Computed values

PBEsol+DMFT run on monoclinic Mo2GeSe6 [No. 12] finished: highest long-lived on-site d-electron moment in the paramagnetic (PM) phase = 0.069 μ_B, largest instantaneous d-shell magnetic moment = 1.737 μ_B, quasiparticle mass enhancement = 1.038
PBEsol+DMFT run on trigonal La3TiAl2O9 [No. 164], under biaxial strain of +3% in the (11-20) plane finished: highest long-lived on-site d-electron moment in the paramagnetic (PM) phase = 0.903 μ_B, largest instantaneous d-shell magnetic moment = 1.357 μ_B
PBEsol+DMFT run on Hf6NiAs2 [P-62m], on the lattice of Ti6NiAs2 finished: highest long-lived on-site d-electron moment in the paramagnetic (PM) phase = 0.030 μ_B, largest instantaneous d-shell magnetic moment = 1.071 μ_B, quasiparticle mass enhancement = 1.014
PBEsol+DMFT run on rhombohedral Ca2CrRh3 [No. 166] finished: highest long-lived on-site d-electron moment in the paramagnetic (PM) phase = 3.537 μ_B, largest instantaneous d-shell magnetic moment = 3.772 μ_B
PBEsol+DMFT run on orthorhombic Sr2Mn4PbSi3 [No. 38] finished: highest long-lived on-site d-electron moment in the paramagnetic (PM) phase = 2.247 μ_B, largest instantaneous d-shell magnetic moment = 2.813 μ_B
PBEsol+DMFT run on cubic ZrCo5 [No. 216] finished: highest long-lived on-site d-electron moment in the paramagnetic (PM) phase = 1.533 μ_B, largest instantaneous d-shell magnetic moment = 1.829 μ_B
PBEsol+DMFT run on orthorhombic FeNi2B [No. 62], under biaxial strain of +1.5% in the (001) plane finished: highest long-lived on-site d-electron moment in the paramagnetic (PM) phase = 1.831 μ_B, largest instantaneous d-shell magnetic moment = 2.345 μ_B
PBEsol+DMFT run on LaY2Co4Ga2 [C2/m], +2.25% uniaxial strain along [001] finished: highest long-lived on-site d-electron moment in the paramagnetic (PM) phase = 0.435 μ_B, largest instantaneous d-shell magnetic moment = 1.502 μ_B, quasiparticle mass enhancement = 1.558